{"formula": "Mg(C6H13N)(C5H5)2 in the solid state (where C6H13N has the SMILES string NC1CCCCC1)", "case": "P21/c phase, molecular solid, 8 formula units in each primitive cell", "xc": "PBE0-D4//rev-vdW-DF2", "remark": "the same calculation in rev-vdW-DF2 missed its lab check on differences between like compounds; the molecule's bonding changes as it leaves the crystal", "static sublimation energy without vibrational contributions [kJ mol⁻¹]": 123.0, "ΔH_sub(298 K) estimated as ΔE_static − 2RT [kJ mol⁻¹]": 118.0, "D4 London dispersion contribution to the sublimation energy (no vibrations) [kJ mol⁻¹]": 110.1}
{"formula": "solid Cu(S2CNMe2)2", "case": "C2/c phase, molecular solid, 4 formula units in each primitive cell", "xc": "rev-vdW-DF2", "remark": "this method missed its lab check on differences between like compounds; this functional's sublimation energies depend on the pseudopotentials", "static sublimation energy without vibrational contributions [kJ mol⁻¹]": 155.5, "subl. enthalpy (298 K) [kJ mol⁻¹]": 150.5, "cohesive energy of the crystal relative to unrelaxed molecules [kJ mol⁻¹]": 170.6, "single-molecule energy change on optimisation in vacuo from the solid-state geometry [kJ mol⁻¹]": -15.2}
{"formula": "solid Zr(hmds)2Cl2", "case": "molecular crystal, space group P212121, 4 formula units per primitive cell, hypothetical packing copied from the Ti analogue", "xc": "r2SCAN-D4//rev-vdW-DF2", "remark": "the same calculation in rev-vdW-DF2 missed its lab check on differences between like compounds; the real compound may be bridged, and far less volatile", "static sublimation energy without vibrational contributions [kJ mol⁻¹]": 103.8, "ΔH_sub(298 K) estimated as ΔE_static − 2RT [kJ mol⁻¹]": 98.9, "D4 London dispersion contribution to the sublimation energy (no vibrations) [kJ mol⁻¹]": 78.0}
{"formula": "solid Ga(C17H30N3)(Me)2 (C17H30N3 has SMILES C1CCC(N=C([N-]C2CCCCC2)N2CCCC2)CC1)", "case": "molecular crystal, space group Pbcn, 4 formula units per primitive cell, hypothetical packing copied from the Al analogue", "xc": "rev-vdW-DF2", "remark": "this method missed its lab check on differences between like compounds; this functional's sublimation energies depend on the pseudopotentials", "static sublimation energy without vibrational contributions [kJ mol⁻¹]": 144.0, "ΔH_sub(298 K) estimated as ΔE_static − 2RT [kJ mol⁻¹]": 139.0, "cohesive energy of the crystal relative to unrelaxed molecules [kJ mol⁻¹]": 152.5, "single-molecule energy change on optimisation in vacuo from the solid-state geometry [kJ mol⁻¹]": -8.5}
{"formula": "solid Al(C12H22N3)(Me)2 (C12H22N3 has SMILES CN(C)Cc1ccc(CNC(C)(C)C)[n-]1)", "case": "P21/c phase, molecular solid, 4 formula units in each primitive cell", "xc": "r2SCAN+rVV10//rev-vdW-DF2", "remark": "the same calculation in rev-vdW-DF2 missed its lab check on differences between like compounds", "static sublimation energy without vibrational contributions [kJ mol⁻¹]": 132.2, "ΔH_sub(298 K) estimated as ΔE_static − 2RT [kJ mol⁻¹]": 127.3}
{"formula": "solid Sr(C5Me5)2(C4H10O) (C4H10O has SMILES CCOCC)", "case": "molecular crystal, space group P212121, 4 formula units per primitive cell, an ordered model of a disordered crystal", "xc": "r2SCAN+rVV10//rev-vdW-DF2", "remark": "the same calculation in rev-vdW-DF2 missed its lab check on differences between like compounds", "static sublimation energy without vibrational contributions [kJ mol⁻¹]": 151.3, "ΔH_sub(298 K) estimated as ΔE_static − 2RT [kJ mol⁻¹]": 146.3}
{"formula": "solid Zn(C14H24N)(C5Me5) (C14H24N has SMILES Cc1c(C)c(C)[c-](CCCN(C)C)c1C)", "case": "molecular crystal, space group P21/c, 4 formula units per primitive cell", "xc": "r2SCAN-D4//rev-vdW-DF2", "remark": "the same calculation in rev-vdW-DF2 missed its lab check on differences between like compounds", "static sublimation energy without vibrational contributions [kJ mol⁻¹]": 128.3, "ΔH_sub(298 K) estimated as ΔE_static − 2RT [kJ mol⁻¹]": 123.3, "D4 London dispersion contribution to the sublimation energy (no vibrations) [kJ mol⁻¹]": 85.7}
{"formula": "solid Mo(C4H6)(C5H5)(allyl) (C4H6 has SMILES C=CC=C)", "case": "P21/c phase, molecular solid, 4 formula units in each primitive cell", "xc": "rev-vdW-DF2", "remark": "this method missed its lab check on differences between like compounds; this functional's sublimation energies depend on the pseudopotentials", "static sublimation energy without vibrational contributions [kJ mol⁻¹]": 100.6, "ΔH_sub(298 K) estimated as ΔE_static − 2RT [kJ mol⁻¹]": 95.7, "cohesive energy of the crystal relative to unrelaxed molecules [kJ mol⁻¹]": 103.7, "single-molecule energy change on optimisation in vacuo from the solid-state geometry [kJ mol⁻¹]": -3.0}
{"formula": "solid W(C3H6N2)(CO)5 (C3H6N2 has SMILES [C-]1=[NH+]CCN1)", "case": "molecular crystal, space group P-1, 2 formula units per primitive cell", "xc": "r2SCAN-D4//rev-vdW-DF2", "remark": "the same calculation in rev-vdW-DF2 missed its lab check on differences between like compounds", "static sublimation energy without vibrational contributions [kJ mol⁻¹]": 119.6, "subl. enthalpy (298 K) [kJ mol⁻¹]": 113.5, "D4 London dispersion contribution to the sublimation energy (no vibrations) [kJ mol⁻¹]": 55.9}
{"formula": "formation of gas-phase PbBr2 from crystalline PbBr2", "case": "chain structure, space group Pnma, 4 formula units per primitive cell", "xc": "rev-vdW-DF2", "remark": "this method missed its lab check on differences between like compounds; this functional's sublimation energies depend on the pseudopotentials", "static sublimation energy without vibrational contributions [kJ mol⁻¹]": 178.5, "subl. enthalpy (298 K) [kJ mol⁻¹]": 173.6}
{"formula": "formation of gas-phase WSF4 from crystalline WSF4", "case": "chain structure, space group Pca21, 8 formula units per primitive cell", "xc": "PBE0-D4//rev-vdW-DF2", "remark": "the same calculation in rev-vdW-DF2 missed its lab check on differences between like compounds", "static sublimation energy without vibrational contributions [kJ mol⁻¹]": 76.9, "subl. enthalpy (298 K) [kJ mol⁻¹]": 72.3, "D4 London dispersion contribution to the sublimation energy (no vibrations) [kJ mol⁻¹]": 55.6}
{"formula": "sublimation Al3(C4H9O)3Cl6(s) → Al3(C4H9O)3Cl6(g) (C4H9O has SMILES CCCC[O-])", "case": "type: molecular crystal, space group: P-1, Z (primitive): 4, model: ordered (actual crystal disordered)", "xc": "PBE0-D4//rev-vdW-DF2", "remark": "the same calculation in rev-vdW-DF2 missed its lab check on differences between like compounds", "static sublimation energy without vibrational contributions [kJ mol⁻¹]": 135.8, "ΔH_sub(298 K) estimated as ΔE_static − 2RT [kJ mol⁻¹]": 130.9, "D4 London dispersion contribution to the sublimation energy (no vibrations) [kJ mol⁻¹]": 141.6}
{"formula": "solid HfSn(OtBu)6", "case": "P3 molecular crystal, primitive cell of 3 formula units", "xc": "r2SCAN-D4//rev-vdW-DF2", "remark": "the same calculation in rev-vdW-DF2 missed its lab check on differences between like compounds", "static sublimation energy without vibrational contributions [kJ mol⁻¹]": 115.7, "ΔH_sub(298 K) estimated as ΔE_static − 2RT [kJ mol⁻¹]": 110.7, "D4 London dispersion contribution to the sublimation energy (no vibrations) [kJ mol⁻¹]": 90.9}
{"formula": "Pb(acac)2(s)", "case": "P21/c phase, molecular solid, 4 formula units in each primitive cell", "xc": "rev-vdW-DF2", "remark": "this method missed its lab check on differences between like compounds; this functional's sublimation energies depend on the pseudopotentials", "static sublimation energy without vibrational contributions [kJ mol⁻¹]": 126.0, "subl. enthalpy (298 K) [kJ mol⁻¹]": 121.6, "cohesive energy of the crystal relative to unrelaxed molecules [kJ mol⁻¹]": 166.8, "single-molecule energy change on optimisation in vacuo from the solid-state geometry [kJ mol⁻¹]": -40.8}
{"formula": "Lu(C5H5)3 crystal", "case": "molecular crystal, space group P212121, 4 formula units per primitive cell, hypothetical packing copied from the Yb analogue", "xc": "r2SCAN-D4//rev-vdW-DF2", "remark": "the same calculation in rev-vdW-DF2 missed its lab check on differences between like compounds", "static sublimation energy without vibrational contributions [kJ mol⁻¹]": 106.7, "subl. enthalpy (298 K) [kJ mol⁻¹]": 101.2, "D4 London dispersion contribution to the sublimation energy (no vibrations) [kJ mol⁻¹]": 61.4}
{"formula": "solid Zr(C6H10NO2)2(OtBu)2 (C6H10NO2 has SMILES CC([O-])=CC(=O)N(C)C)", "case": "molecular crystal, space group C2/c, 2 formula units per primitive cell, hypothetical packing copied from the Ti analogue", "xc": "r2SCAN+rVV10//rev-vdW-DF2", "remark": "the same calculation in rev-vdW-DF2 missed its lab check on differences between like compounds", "static sublimation energy without vibrational contributions [kJ mol⁻¹]": 163.3, "subl. enthalpy (298 K) [kJ mol⁻¹]": 158.1}